{"formula": "SiZr2TiO8", "sg": "#12", "xc": "PBEsol", "electron effective mass [electron masses]": 0.99}
{"formula": "Li4AgF5", "sg": "#166", "case": "ε_biax = +1% in the (0001) plane", "xc": "PBE", "electron effective mass [electron masses]": 1.62}
{"formula": "Pb2WO5", "sg": "Pnma", "xc": "PBEsol", "electron effective mass [electron masses]": 0.77}
{"formula": "Bi2Sc2Se3Te3", "sg": "#8", "xc": "LDA", "electron effective mass [electron masses]": 0.42}
{"formula": "ZnSn3O4", "sg": "#99", "xc": "r2SCAN+rVV10", "remark": "doubtful", "electron effective mass [electron masses]": 0.54}
{"formula": "GaAlSb2", "sg": "Cm", "xc": "rSCAN", "electron effective mass [electron masses]": 0.13}
{"formula": "BaAuTeF", "sg": "#129", "xc": "PW91", "electron effective mass [electron masses]": 0.35}
{"formula": "zinc-blende CuCl", "sg": "F-43m", "xc": "LDA", "electron effective mass [electron masses]": 0.19, "experimental value": "electron mass = 0.43 m_e"}
{"formula": "ZrSiO4", "sg": "#65", "xc": "PBEsol", "electron effective mass [electron masses]": 0.57}
{"formula": "WTe2", "case": "sheet, -1.5% uniaxial strain along a shortest lattice vector", "xc": "PBE", "electron effective mass [electron masses]": 0.32}
{"formula": "KLaTi2O6", "sg": "#123", "case": "ε_biax = -1.5% in the (100) plane", "xc": "PBE", "electron effective mass [electron masses]": 0.56}
{"formula": "Mn2BiI", "sg": "#156", "xc": "PBEsol", "remark": "doubtful", "electron effective mass [electron masses]": 0.43}